Simulation summary

| Formula | Space group | Case | Method | Remark | Result |
|---|---|---|---|---|---|
| anatase TiO2 | I41/amd | N on O's site next to interstitial H, charge +1, spin 1/2, about Cs symmetry | r²SCAN on HSE06 geometries | this charge is never the stable one | net unpaired spin on all hydrogen atoms combined 0.05 electrons; net unpaired spin on all nitrogen atoms combined 0.75 electrons; net unpaired spin on all oxygen atoms combined 0.24 electrons; net unpaired spin on all titanium atoms combined -0.04 electrons |
| β-Si3N4 | - | silicon–hydrogen complex (Si_N–H_i), net charge +1, electron spin 1/2, host N site with 3 bonds to Si averaging 1.74 Å, symmetry close to Cs | r²SCAN on HSE06 geometries | this charge is never the stable one | net unpaired spin on all hydrogen atoms combined 0.00 electrons; net unpaired spin on all nitrogen atoms combined 0.40 electrons; net unpaired spin on all silicon atoms combined 0.60 electrons |
| ordered Hf0.5Zr0.5O2 | Pc, monoclinic | hydrogen–hydrogen complex (H_i–H_i), polar orthorhombic, layer-by-layer Hf/Zr ordering on (001), defect charge -1, total spin 1/2, defect point group ≈ C1 | r²SCAN on HSE06 geometries | this charge is never the stable one | net unpaired spin on all hydrogen atoms combined 0.29 electrons; net unpaired spin on all hafnium atoms combined 0.05 electrons; net unpaired spin on all oxygen atoms combined 0.20 electrons; net unpaired spin on all zirconium atoms combined 0.46 electrons |
| quartz (SiO2) | P3221, trigonal | phosphorus–hydrogen complex (P_Si–H_i), q = -1, S = 1/2, approximately C1 symmetry | DD-PBE0 on HSE06 geometries | this charge is never the stable one | net unpaired spin on all hydrogen atoms combined 0.13 electrons; net unpaired spin on all oxygen atoms combined 0.33 electrons; net unpaired spin on all phosphorus atoms combined 0.52 electrons; net unpaired spin on all silicon atoms combined 0.02 electrons |